{"formula": "Ti2W7", "sg": "P-3m1", "case": "under uniaxial strain of +3.6% in the [1-100] direction", "xc": "PBEsol", "near-Fermi-level density of states (DOS, window half-width ≈ 0.2 eV) [states/eV per atom]": 0.661, "energy difference ΔE with respect to the unstrained lattice [meV per atom]": 13.15, "uniaxial stress (tension positive) [GPa]": 7.766}
{"formula": "Mg3AlSn4", "sg": "Pmmm", "xc": "PBEsol", "mean atomic volume [A^3/atom]": 22.8}
{"formula": "Cu2GeSTe2", "sg": "Imm2", "xc": "HSE06", "near-Fermi-level density of states (DOS, window half-width ≈ 0.2 eV) [states/eV per atom]": 0.127}
{"formula": "Ba2FePbO6", "sg": "P4/mmm", "xc": "HSE06", "total magnetic moment per atom [μB/atom]": 0.39}